Calculated properties

- H (P63/mmc), at 2 GPa: rVV10 (remark: without LO-TO splitting) highest optical phonon frequency at Γ 4378 cm-1
- YMoO3 (Pnma), +2.4% axial strain along [001] at fixed cross-section: HSE06 (remark: not the ground state) calculated band gap Eg 1.76 eV
- CaMgF4 (I41/a): PBEsol mean atomic volume 12.3 Å3/atom
- WC-type RuB: PBEsol DOS within ~0.2 eV of EF 0.271 states/eV per atom, average vF 6.712 10⁵ m/s, direction-averaged ωp 5.880 eV, intraband plasma energy for polarisation parallel to the basal plane 6.702 eV, c-axis unscreened plasma energy 3.725 eV, product of resistivity and electron mean free path, averaged over directions 10.43 10⁻¹⁶ Ω m²